Calculated properties

C12H8MnN4S2 (C2/c), (010) surface, ending in 4 H (out of MnH4S2) over 2 C, 2 C, 2 C, 2 C, 2 H, C2N2, 2 H, MnS2 (out of MnH4S2) and 2 C, from the bulk band edges; HSE06; E_vac − E_VBM 3.93 eV
delafossite copper gallium oxide, Si(Ga) center, under the most favorable growth conditions for the defect; r2SCAN with HSE06 band edges (remark: further charges may be stable); ΔEf(q = +1) with the Fermi energy at the VBM 0.28 eV; ΔEf(q = 0) with the Fermi energy at the VBM 2.66 eV
Hf0.111Sn0.889Se2 (P-3m1, #164), substitutionally disordered alloy; r2SCAN+rVV10; mixing enthalpy 17.8 meV/atom; interaction parameter Ω 0.540 eV per shared site; volumetric mass density 5.97 g/cm³; relative volume deviation from Vegard's law 0.3 %
InGaZnO4 (P2/m), vacancy of O next to interstitial H, an ordered alloy; r²SCAN (remark: v_O–H_i(+3) may not be converged); complex binding energy for V(O)^•• + H(i)^• -> (V(O)–H(i))^••• (isolated defects minus complex) -0.35 eV
B19 MoRh (Pmma), neutral Rh vacancy, Rh-rich; r²SCAN; unrelaxed formation energy E_f 3.35 eV; change in net magnetisation 0.0 μ_B
(10-11)-oriented BaZn2V2O8 surface (P-3, #147), outermost layer O, subsurface Zn, from the bulk band edges; HSE06; E_vac − E_VBM 7.84 eV
(1 1 1)-oriented Sc2Ni surface (Fd-3m, #227), outermost layer a half layer of Sc, subsurface 3 Sc; r²SCAN; shift of the outer Sc atoms toward the vacuum, relative to the slab midplane -1.93 angstrom
low quartz (silica), Ga(Si)-N(O) pair; r²SCAN; minimum computed energy of the pair at 3.53 Å relative to the pair at its shortest separation (total charge -2) -0.69 eV; minimum computed energy of the pair at 3.62 Å relative to the pair at its shortest separation (total charge -2) -0.81 eV
γ-tantalum oxynitride, C(N) center, Wyckoff 4i, x = 0.26, y = 0, z = 0.15, growth conditions giving the defect its lowest formation energy; r2SCAN with HSE06 band edges (remark: further charges may be stable); formation energy (EF = Eg/2) 2.77 eV
gallium vanadate (GaVO4) (I-4, #82), (1 0 0) surface plane, outermost layer O, subsurface O and GaV; r²SCAN; occupied surface-state level above the bulk VBM 0.42 eV; isotropic surface stress f (tensile positive) -0.1 N/m
Bi0.35Lu0.65VO4 (I4_1/a, #88), substitutionally disordered alloy; HSE06; calculated bandgap 3.64 eV
AuCu3-type ScIn3 (Pm-3m), (110) surface, ending in half a plane of ScIn over 2 In; r²SCAN; surface energy per unit area 0.77 J m-2